Simulation summary

Calculations on UNi4Zn (space group F-43m, no. 216) with DFT (r2SCAN) yield a mean Bader charge on uranium atoms of 1.34 e, a mean Bader charge on nickel atoms of -0.37 e and a mean Bader charge on zinc atoms of 0.13 e.
Calculations on Ni8ZnGe2 (space group Immm, no. 71) with DFT (r2SCAN) yield a free-carrier plasma frequency of 3.47 eV, a Fermi velocity v_F (rms) of 3.00 ×10⁵ m/s, an interconnect figure of merit ρλ of 14.1 ×10⁻¹⁶ Ω m², a lowest free-carrier plasma energy of 2.94 eV, an ω_p,max of 3.85 eV and a ρλ product along the best axis of 11.4 ×10⁻¹⁶ Ω m².
Calculations on La4Pt3Cu (space group Pmm2) with DFT (r2SCAN) yield an interband imaginary permittivity ε″ at 0.5 eV of 50, an interband imaginary permittivity ε″ at 0.75 eV of 26, an interband imaginary permittivity ε″ at 1 eV of 19, an interband imaginary permittivity ε″ at 1.25 eV of 15, an interband imaginary permittivity ε″ at 1.5 eV of 13 and an interband imaginary permittivity ε″ at 2 eV of 11.
Calculations on Fe4SnSb12 (space group Im-3, no. 204) with DFT (r2SCAN) yield an elastic tensor component C11 of 163 GPa, an elastic tensor component C12 of 25.5 GPa and an elastic tensor component C44 of 37.8 GPa.
With DFT (r2SCAN), we obtain for Ba4NpN5 (space group I4, no. 79) a heat of formation of -0.94 eV atom⁻¹.
Calculations on BaW(PO4)2 (space group C2/m, no. 12) with hybrid DFT (HSE06) yield a maximum absolute site-projected moment within W spheres of 0.91 Bohr magnetons.
Calculations on CaNi2Fe(PO4)3 (space group Imma) with hybrid DFT (HSE06) yield a maximum absolute site-projected moment within Fe spheres of 4.06 Bohr magnetons and a maximum absolute site-projected moment within Ni spheres of 1.73 Bohr magnetons.
Calculations on Rb2Cd3ZnF12 (space group R-3m, no. 166) with DFT (r2SCAN) yield a heat of formation of -2.31 eV atom⁻¹.
With DFT (r2SCAN), we obtain for Ra2PdH6 (space group Cmce, no. 64) a shortest Pd–H bond length of 1.65 Å and a shortest Ra–H bond length of 2.72 Å.
With DFT (r2SCAN), we obtain for Ru2HfGa (space group P4/mmm, no. 123) an unscreened plasma energy of the conduction electrons of 4.88 eV, a minimum Drude plasma frequency over polarization directions of 4.54 eV, an energy of the lowest-lying plasmon of 16.71 eV, a solar absorptance at zero transmittance of 50 %, a light transmittance τ_v of a 10 nm layer of 21 % and a width of the hyperbolic region of 0.00 eV.
With r2SCAN+rVV10, we obtain for Cs2PuSe2Cl2 (space group I4/mmm, no. 139) a calculated band gap of the insulating spin channel of 1.77 eV.
Calculations on Ca3Al2As4 (space group Pnnm, no. 58) with DFT (r2SCAN) yield a heat of formation of -1.15 eV atom⁻¹.
Calculations on Tl2U3O8(IO3)4 (space group P-1, no. 2) with DFT (r2SCAN) yield a K_0 of 24 GPa.
Calculations on La5Ga2Sb (space group I4/mcm, no. 140) with DFT (r2SCAN) yield an average volume per atom of 30.9 Å³ per atom.
With DFT (r2SCAN), we obtain for Ca3Sn2 (space group P4/mbm, no. 127) a Sn 5s orbital occupancy per atom of 1.7, a Sn 5s-band center vs. E_F (occupied states) of -7.06 eV, a Sn 5p orbital occupancy per atom of 3.9 and a Sn 5p-band center vs. E_F (occupied states) of -1.66 eV.
Calculations on NaIn(CO3)2 (space group R-3, no. 148) with hybrid DFT (HSE06) yield a calculated band gap of 5.46 eV.